| Crystal | Symmetry | System | experiment | Theory | Result |
|---|---|---|---|---|---|
| AlN | Fm-3m | -2% uniaxial strain along [110] | AlN (phase not stated): band gap = 6.0 eV (gate dielectric) | DFT-HSE06 | calculated energy gap 6.07 eV |
| trigonal BaVAsO6 | P312, #149 | - | - | DFT-r2SCAN | hole effective mass mh* harmonically averaged over directions 2.044 m_0 |
| trigonal SrPbTeO6 | P312, #149 | - | - | DFT-r2SCAN | cell parameter a 5.465 Å; lattice parameter c 5.317 Å; crystal density 6.260 g/cm^3; mean distance to the closest neighbouring atom 2.033 Å |
| tetragonal HfTiAg3 | P4mm, #99 | - | - | DFT-r2SCAN | density of states N(E) averaged over approximately EF ± 0.2 eV 0.377 states/eV per atom; electron spin polarization in an energy window around EF -0.72 %; maximum local spin moment 0.618 μB |